Calculated properties

formula  space group  case  theory  remark  result
YCr2AlO6  R3  -  HSE06  -  volume 10.3 Å³/atom
PdNiSn2  P4mm  +1.5% biaxial strain parallel to (001)  r2SCAN  -  lattice constant a 3.715 angstrom; lattice parameter c 5.324 angstrom; D_calc 9.100 g/cm3; mean nearest-neighbour distance 2.621 angstrom; minimum first-shell distance around Ni 2.651 angstrom; longest Ni bond length in the first coordination shell 2.749 angstrom
SrAg4Zn  P-6m2  +1% biaxial strain in the (0001) plane  SevenNet-0 (machine-learned potential)  -  volume 22.2 Å³/atom
Li4AuCu3  Pmm2  -  MS0  doubtful: it includes the strain energy of another functional's geometry  ΔEf -0.13 eV atom⁻¹
VNi2Zn3  P4/mmm  -  r²SCAN-L  -  computed VBM–CBM gap 0.00 eV
ZrTeSe4  C2/m  -  evGW0@r²SCAN  -  computed VBM–CBM gap 0.99 eV
Ba2CdF6  I4/mmm  -  vdW-DF2  -  directionally averaged hole effective mass (harmonic mean) 4.164 m_e
CoNiAl2  Pmma  +2% biaxial strain in the (010) plane, other dimensions held  PBEsol  -  average DOS within approximately ±0.2 eV of the Fermi level 0.546 states/eV per atom; strain-induced change in total energy 10.39 meV atom⁻¹; average in-plane stress (tensile positive) 7.282 GPa
Eu3Hf2S7  Cccm  -  PBE+U  -  ΔEf -2.05 eV atom⁻¹
Rb2KCu3P2  R-3m  -  PBEsol  -  static dielectric constant ε0 12.8
Ba2MnB2O6  C2/m  FM  MS1  -  ΔEf -2.67 eV atom⁻¹
YBi  Pm-3m  -  PBEsol  -  average DOS within approximately ±0.2 eV of the Fermi level 1.094 states/eV per atom